First-principles data

Calculations on gaseous TaCl4(OiPr)⁺ (doublet, cation of: tetrachloro(isopropoxo)tantalum) with ωB97X-D3(BJ) yield a highest Hirshfeld spin population among the chlorine atoms of 0.49 and a Hirshfeld spin population on the isopropoxide ligand of 0.00.

With r2SCAN meta-GGA, we obtain for InGaZnO4 (R3m) with Zr on 11.1% of the Ga sites (1.4×10²¹ cm⁻³) (crystal with Ga and Zn in separate layers, periodic array of neutral dopants, at the undoped r2SCAN lattice, no spin-orbit coupling) (remark: not checked against measurements) a theoretical band gap of the pristine host of 1.749 eV.